LDA predicts that the point defect Ru_{Ga} (site 2 of 2) in Ga₄CaO₇ (space group C2/c) (site fraction 1/16) has a net μ_spin per cell of 1.001 μB.

SevenNet-0 (machine-learned potential) predicts that Au3Cu2 (space group Fmmm) has a shear modulus (VRH average) of 20.25 GPa, a Young's modulus E in the Hill approximation of 57.97 GPa, a VRH Poisson's ratio of 0.431, a longitudinal wave velocity of the polycrystalline aggregate of 3.315 km/s, a polycrystalline transverse sound velocity of 1.153 km/s and a Debye temperature from elastic wave velocities of 156.0 K.

r2SCAN gives the (100) face of ZnCd₂S₂Te (space group Imm2) (4.1 Å thick layer) an E_surf of 0.29 J m⁻².

r2SCAN gives the point defect V_{Hf} (q = 0) (16-fold site) in Mn₇Cr₂Hf₃ (space group C2/m) (36-atom supercell) (remark: doubtful: the cell may not be fully relaxed) a net μ_spin per cell of 43.28 μB and a largest atomic spin magnetic moment of 3.471 μB.

optB88-vdW gives a neutral Pt vacancy in Mo6PtGa (space group Pm-3) (32-atom cell) an average DOS within approximately ±0.4 eV of the Fermi level of 0.783 states/eV per atom.

PBEsol gives Cs2HgF6 (space group Fm-3m) a minimum optical phonon frequency ω_min at the Γ point (imaginary modes negative) of 56.47 1/cm.

HSE06 predicts that the (110) face of RhNb₄Ta₃ (space group P4/mmm) (6.9 Å thick layer) has an average DOS within approximately ±0.2 eV of the Fermi level of 0.985 states/eV per atom.

rMS-RPBEl gives a neutral Sb vacancy (site 1 of 4) in In2Al5Sb7 (space group Imm2) (28-atom cell, from the pure elements) (remark: doubtful: it includes the strain energy of another functional's geometry) an E_f of 2.48 eV.

LDA (VWN) gives the (110) face of AlZn₅Ag₄ (space group P4/mmm) (7.9 Å thick layer) a computed E_gap of 0.00 eV.

HSE06 gives SnZr₂HfO₈ (space group P4̄2m) a formation energy of -3.14 eV per atom.

SevenNet-0 (machine-learned potential) gives ScYAsTe (space group R3m) a minimum optical phonon frequency ω_min at the Γ point (imaginary modes negative) of 90.04 1/cm.

r2SCAN predicts that the point defect V_{Nb} (q = 0) in Nb₂Ta₂Hf (space group R3̄m) (35-atom simulation cell, with respect to the elemental phases) has an E_f of 1.92 eV.